Calculated properties

an In vacancy near the interface of HfO₂ on In-terminated InAs(001) (6.7 Å into the InAs from interface 2, the lower cation-terminated (001) face of InAs against HfO2, at a site bonded to 4 As) was studied in HSE06 (remark: one site in one model; one charge is only metastable; the defect moves or rebonds away from this site; this method missed its lab check), where its ε(+3/+2) − E_VBM, InAs equals 0.57 eV, its thermodynamic transition level (+3/+2), energy below the conduction band edge of InAs equals -0.32 eV, its E(+3/+2) − EV, with EV of amorphous HfO₂ equals 2.64 eV, its energy from the +3/+2 transition level up to the amorphous HfO₂ CBM equals 2.91 eV, its ε(+2/+1) − E_VBM, InAs equals -0.32 eV and its thermodynamic transition level (+2/+1), energy below the conduction band edge of InAs equals 0.56 eV.
interstitial H near the Al₂O₃–InAs(001) interface (In-terminated InAs) (7.1 Å into the InAs from interface 1, the upper cation-terminated (001) face of InAs against Al2O3, bonded to 1 As at charge +1, bonded to 1 In at charge -1) was studied in TASK (remark: one site in one model; one charge is only metastable; the same calculation in HSE06 missed its lab check), where its ε(+1/0) − E_VBM, InAs equals 1.32 eV.